Calculated properties

With DFT (PBEsol), we obtain for the calcium titanium tin oxide Ca2TiSnO6 (No. 123) (remark: doubtful) an electron effective mass of 0.65 m0.